Computed values

Q: What does r²SCAN give for orthorhombic HfY<sub>2</sub>S<sub>5</sub> (space group Pnma, No. 62)?
A: The phonon cutoff frequency is 367 1/cm, the frequency of the uppermost LO branch as q → 0 is 367 1/cm, the DOS-weighted average phonon frequency ω<sub>av</sub> is 206 1/cm, the θ<sub>D</sub> (from mean phonon frequency) is 396 K, the largest phonon band gap is 0 1/cm and the zero-point energy (ZPE) is 38.4 meV/atom.

Task: estimate the r²SCAN result for NbCoB2 (space group Pnma).
Answer: phonon cutoff frequency 771 1/cm, DOS-weighted average phonon frequency ω<sub>av</sub> 406 1/cm, θ<sub>D</sub> (from mean phonon frequency) 778 K, largest phonon band gap 103 1/cm, zero-point energy (ZPE) 75.4 meV/atom and mass-specific isochoric heat capacity at 298 K 0.414 J/(g K)

Task: estimate the r2SCAN+U result for rhombohedral SnIn<sub>2</sub>CoO<sub>6</sub> (space group R3, No. 146).
Answer: phonon cutoff frequency 650 1/cm, frequency of the uppermost LO branch as q → 0 642 1/cm, DOS-weighted average phonon frequency ω<sub>av</sub> 337 1/cm, θ<sub>D</sub> (from mean phonon frequency) 647 K, largest phonon band gap 16 1/cm and zero-point energy (ZPE) 62.7 meV/atom

Q: What does r2SCAN+rVV10 give for monoclinic PdSO<sub>3</sub> (space group P2<sub>1</sub>/m, No. 11)?
A: The phonon cutoff frequency is 1157 1/cm, the frequency of the uppermost LO branch as q → 0 is 1157 1/cm, the DOS-weighted average phonon frequency ω<sub>av</sub> is 451 1/cm, the θ<sub>D</sub> (from mean phonon frequency) is 866 K, the largest phonon band gap is 265 1/cm and the zero-point energy (ZPE) is 84.0 meV/atom.

Task: estimate the r2SCAN+rVV10 result for Ca3Te2Se (space group Immm).
Answer: phonon cutoff frequency 243 1/cm, frequency of the uppermost LO branch as q → 0 243 1/cm, DOS-weighted average phonon frequency ω<sub>av</sub> 134 1/cm, θ<sub>D</sub> (from mean phonon frequency) 257 K, largest phonon band gap 0 1/cm and zero-point energy (ZPE) 24.9 meV/atom

In experiments on Cu0.5Ti0.5 (alloy, amorphous), the Debye temperature is 326 K (calorimetric, melt-spun ribbon, from low-temperature T^3 term, pulse calorimetry).
Task: estimate the r²SCAN result for gamma-TiCu (space group P4/nmm).
Answer: phonon cutoff frequency 318 1/cm, DOS-weighted average phonon frequency ω<sub>av</sub> 193 1/cm, θ<sub>D</sub> (from mean phonon frequency) 371 K, largest phonon band gap 0 1/cm, zero-point energy (ZPE) 35.9 meV/atom and mass-specific isochoric heat capacity at 298 K 0.414 J/(g K)

Q: What does r2SCAN+U give for Ni3Cr2O8 (space group C2221) (remark: may be too low, without LO-TO splitting)?
A: The phonon cutoff frequency is 887 1/cm.

Q: What does r²SCAN give for Mg3MoN4 (space group C2/m)?
A: The phonon cutoff frequency is 916 1/cm, the frequency of the uppermost LO branch as q → 0 is 916 1/cm, the DOS-weighted average phonon frequency ω<sub>av</sub> is 419 1/cm, the θ<sub>D</sub> (from mean phonon frequency) is 804 K, the largest phonon band gap is 61 1/cm and the zero-point energy (ZPE) is 78.0 meV/atom.

Task: estimate the r²SCAN result for Hf5Ge4 (space group Pnma).
Answer: phonon cutoff frequency 264 1/cm, DOS-weighted average phonon frequency ω<sub>av</sub> 152 1/cm, θ<sub>D</sub> (from mean phonon frequency) 291 K, largest phonon band gap 15 1/cm, zero-point energy (ZPE) 28.3 meV/atom and mass-specific isochoric heat capacity at 298 K 0.180 J/(g K)

Task: estimate the r2SCAN+rVV10 result for tetragonal Sr<sub>3</sub>P<sub>2</sub> (space group I-42d, No. 122).
Answer: phonon cutoff frequency 286 1/cm, frequency of the uppermost LO branch as q → 0 286 1/cm, DOS-weighted average phonon frequency ω<sub>av</sub> 146 1/cm, θ<sub>D</sub> (from mean phonon frequency) 280 K, largest phonon band gap 7 1/cm and zero-point energy (ZPE) 27.2 meV/atom

Q: What does r²SCAN give for Ta4Ni2N (space group Fd-3m)?
A: The phonon cutoff frequency is 611 1/cm, the DOS-weighted average phonon frequency ω<sub>av</sub> is 222 1/cm, the θ<sub>D</sub> (from mean phonon frequency) is 425 K, the largest phonon band gap is 302 1/cm, the zero-point energy (ZPE) is 41.2 meV/atom and the mass-specific isochoric heat capacity at 298 K is 0.181 J/(g K).

Q: What does r²SCAN give for monoclinic Be<sub>3</sub>(PO<sub>4</sub>)<sub>2</sub>·2H<sub>2</sub>O (space group C2/c, No. 15)?
A: The phonon cutoff frequency is 3686 1/cm, the frequency of the uppermost LO branch as q → 0 is 3686 1/cm, the DOS-weighted average phonon frequency ω<sub>av</sub> is 809 1/cm, the θ<sub>D</sub> (from mean phonon frequency) is 1551 K, the largest phonon band gap is 1714 1/cm and the zero-point energy (ZPE) is 150.4 meV/atom.

Task: estimate the r2SCAN+rVV10 result for rhombohedral TiSe<sub>2</sub> (space group R-3m, No. 166) (remark: has imaginary modes; may be too low, without LO-TO splitting).
Answer: phonon cutoff frequency 320 1/cm

Task: estimate the r²SCAN result for orthorhombic Ag<sub>2</sub>K<sub>2</sub>GeS<sub>4</sub> (space group Fddd, No. 70).
Answer: phonon cutoff frequency 397 1/cm, DOS-weighted average phonon frequency ω<sub>av</sub> 164 1/cm, θ<sub>D</sub> (from mean phonon frequency) 315 K, largest phonon band gap 19 1/cm, zero-point energy (ZPE) 30.5 meV/atom and mass-specific isochoric heat capacity at 298 K 0.422 J/(g K)

Task: estimate the r2SCAN+rVV10 result for tetragonal ZrTe<sub>4</sub> (space group P4/mcc, No. 124).
Answer: phonon cutoff frequency 222 1/cm, DOS-weighted average phonon frequency ω<sub>av</sub> 115 1/cm, θ<sub>D</sub> (from mean phonon frequency) 221 K, largest phonon band gap 0 1/cm, zero-point energy (ZPE) 21.4 meV/atom and mass-specific isochoric heat capacity at 298 K 0.201 J/(g K)

Task: estimate the r2SCAN+rVV10 result for orthorhombic In<sub>2</sub>S<sub>3</sub> (space group Cmc2<sub>1</sub>, No. 36).
Answer: phonon cutoff frequency 381 1/cm, frequency of the uppermost LO branch as q → 0 381 1/cm, DOS-weighted average phonon frequency ω<sub>av</sub> 193 1/cm, θ<sub>D</sub> (from mean phonon frequency) 371 K, largest phonon band gap 12 1/cm and zero-point energy (ZPE) 36.0 meV/atom

Task: estimate the r²SCAN result for cubic Bi<sub>2</sub>La<sub>2</sub>O<sub>7</sub> (space group Fd-3m, No. 227) (remark: has imaginary modes; may be too low, without LO-TO splitting).
Answer: phonon cutoff frequency 479 1/cm

Task: estimate the r2SCAN+rVV10 result for tetragonal NaCsTe (space group P4/nmm, No. 129).
Answer: phonon cutoff frequency 188 1/cm, frequency of the uppermost LO branch as q → 0 187 1/cm, DOS-weighted average phonon frequency ω<sub>av</sub> 92 1/cm, θ<sub>D</sub> (from mean phonon frequency) 176 K, largest phonon band gap 33 1/cm and zero-point energy (ZPE) 17.1 meV/atom

Task: estimate the r2SCAN+U result for trigonal RuPtCoO<sub>6</sub> (space group P-31c, No. 163) (remark: may be too low, without LO-TO splitting).
Answer: phonon cutoff frequency 626 1/cm

Task: estimate the r²SCAN result for monoclinic InSrF<sub>5</sub> (space group C2/c, No. 15).
Answer: phonon cutoff frequency 599 1/cm, frequency of the uppermost LO branch as q → 0 599 1/cm, DOS-weighted average phonon frequency ω<sub>av</sub> 231 1/cm, θ<sub>D</sub> (from mean phonon frequency) 442 K, largest phonon band gap 51 1/cm and zero-point energy (ZPE) 42.9 meV/atom

Task: estimate the r²SCAN result for monoclinic TiBiCaO<sub>5</sub> (space group P2<sub>1</sub>/c, No. 14) (remark: has imaginary modes; may be too low, without LO-TO splitting).
Answer: phonon cutoff frequency 746 1/cm

Measurements on CaF2 (Fm-3m) find a zone-centre LO phonon of 474 cm⁻¹ (fluorite, 100 K) and a Debye temperature of 470 K (calorimetric, Debye fit near T = 0.3 theta).
Q: What does r²SCAN give for cubic CaF<sub>2</sub>?
A: The phonon cutoff frequency is 476 1/cm, the frequency of the uppermost LO branch as q → 0 is 476 1/cm, the DOS-weighted average phonon frequency ω<sub>av</sub> is 259 1/cm, the θ<sub>D</sub> (from mean phonon frequency) is 497 K, the largest phonon band gap is 0 1/cm and the zero-point energy (ZPE) is 48.2 meV/atom.

Task: estimate the r²SCAN result for monoclinic Cr<sub>3</sub>GaSe<sub>5</sub> (space group C2/m, No. 12) (remark: has imaginary modes; may be too low, without LO-TO splitting).
Answer: phonon cutoff frequency 296 1/cm

Q: What does r2SCAN+rVV10 give for orthorhombic C<sub>6</sub>H<sub>8</sub>CdN<sub>10</sub>O<sub>2</sub> (space group Fdd2, No. 43)?
A: The phonon cutoff frequency is 3157 1/cm, the frequency of the uppermost LO branch as q → 0 is 3157 1/cm, the DOS-weighted average phonon frequency ω<sub>av</sub> is 993 1/cm, the θ<sub>D</sub> (from mean phonon frequency) is 1905 K, the largest phonon band gap is 1313 1/cm and the zero-point energy (ZPE) is 184.7 meV/atom.